Ti2CSb [#166] was studied in r2SCAN, where its reflectance (450 nm) equals 38 %, its reflectance (550 nm) equals 55 %, its reflectance (633 nm) equals 56 % and its reflectance (650 nm) equals 57 %.